r²SCAN gives Al4AgNiCo2 (C2/m) an a-axis length of 6.016 Å, a b lattice parameter of 11.99 Å and a lattice parameter c of 2.787 Å. GGA-PBEsol gives Al_Fe in AuPd2Fe (P4/mmm) (1 in 8) an a-axis length of 2.784 Å, a lattice parameter c of 7.511 Å, a mean dopant-site bond length (CN = 12) of 2.675 Å and a relative change in volume per atom of 0.299 %. r²SCAN predicts that Al_B in T2-phase Ta5B2Ge (12.5% Al) has an a-axis length of 6.307 Å, a lattice parameter c of 11.66 Å, a d_avg (doped site to nearest atom) of 2.223 Å and a relative change in volume per atom of 2.326 %. r²SCAN gives Sb_Bi in Bi2ScCa (R-3m) (1 in 14) an a-axis length of 4.360 Å, a lattice parameter c of 22.13 Å, a mean dopant-site bond length (CN = 6) of 3.063 Å and a relative change in volume per atom of -0.418 %. r²SCAN gives MgCd6HgTe8 (Pm) an a-axis length of 8.019 Å, a b lattice parameter of 4.634 Å and a lattice parameter c of 15.35 Å. r²SCAN gives N substituting for O in Ba2ScAsO6 (Fm-3m) (1 in 24) an a-axis length of 8.019 Å, a mean dopant-site bond length (CN = 2) of 2.023 Å and a relative change in volume per atom of 0.534 %. r²SCAN predicts that Ge_Si in PtRuCaSi2 (I-4m2) (1 in 10) has an a-axis length of 4.103 Å, a lattice parameter c of 10.08 Å, a mean dopant-site bond length (CN = 5) of 2.489 Å and a relative change in volume per atom of 0.731 %. r²SCAN predicts that Br_Te (site 1 of 6) in Zn2HgTe3 (Cm) (1 in 18) has an a-axis length of 16.50 Å, a b lattice parameter of 4.403 Å, a lattice parameter c of 10.60 Å, a mean dopant-site bond length (CN = 4) of 2.923 Å and a relative change in volume per atom of 0.818 %. r²SCAN gives Sn2Cd2As3Sb (C2) an a-axis length of 13.71 Å, a b lattice parameter of 6.237 Å and a lattice parameter c of 6.269 Å. r²SCAN gives Pt3CoTi4Si4 (Pm) an a-axis length of 6.292 Å, a b lattice parameter of 3.750 Å and a lattice parameter c of 7.253 Å. r²SCAN predicts that H_O in AuYOSe (Cmme) (1 in 8) has an a-axis length of 5.534 Å, a b lattice parameter of 5.594 Å, a lattice parameter c of 9.579 Å, a mean dopant-site bond length (CN = 4) of 2.343 Å and a relative change in volume per atom of -1.457 %. r²SCAN predicts that GaInYLa (P4mm) has an a-axis length of 3.743 Å, a lattice parameter c of 7.615 Å, a mass density of 6.418 g cm⁻³, a mean nearest-neighbour distance of 3.183 Å and a minimum nearest-neighbour distance of 3.101 Å.